DFT results

Compound; System; Theory; Density of states within about 0.4 eV of the Fermi level [states/eV per atom]
Cu2Sb2Se5; neutral Se-on-Cu antisite in a sheet, 36-atom cell; DFT-r2SCAN; 0.490